Simulation summary

When pseudobrookite TiGa2O5 is calculated with r²SCAN, the net magnetic moment is 0.0 μB per atom. We ran r2SCAN+rVV10 on NbNiAs (Pnma) and found that its density is 8.95 g/cm³, its energy above competing phases is -24 meV/atom, its cohesive energy is 5.53 eV/atom and its states at Fermi level is 0.15 per eV per atom. We ran r²SCAN on the (112) surface of W2B3 (Imm2) and found that its surface energy is 2.4 J/m². We ran r²SCAN on the (011) surface of Hf3NiC (Cmcm) (no spin) and found that its surface energy is 2.1 J/m². We ran r²SCAN on the (20-3) facet of In3Cu4Na2 (C2/m) (remark: perhaps lowered by a distortion) and found that its surface energy is 0.3 J/m². When BaPbTi2O6 (Amm2) is calculated with HSE06, the calculated least direct gap is 3.19 eV and the calculated band gap with spin-orbit coupling is 3.17 eV. We ran the study of adsorption in HSE06+D4 (starting from r2SCAN's structures) on the (210) facet of CuNbGe (Pnma) and found that its adsorption energy of H by HSE06+D4 is -0.655 eV, its adsorption energy of CO by HSE06+D4 is -1.67 eV and its adsorption energy of H less that of CO by HSE06+D4 is 1.01 eV. We ran r2SCAN+rVV10 on OsPbO3 (Fd-3m) and found that its formation energy is -1.2 eV per atom.